Calculated properties

InSbSeTe₂ [Imm2, No. 44]
functional: DFT (PBE)
density of states within about 0.4 eV of the Fermi level: 0.445 states/eV per atom

wurtzite aluminum monophosphide [P6₃mc, No. 186]
functional: DFT (PBEsol)
volume: 20.5 Å³ per atom

ZrTi3O8 [Pm], neutral Ti interstitial, 24-atom cell
functional: r2SCAN+rVV10
net spin moment of the cell: 2 μB
largest spin moment on one atom: 0.679 μB

Ni₃Bi₄ [C2/m, No. 12], (001)-oriented surface, 5.5 Å thick
functional: DFT (PBE)
density of states within about 0.2 eV of the Fermi level: 0.574 states/eV per atom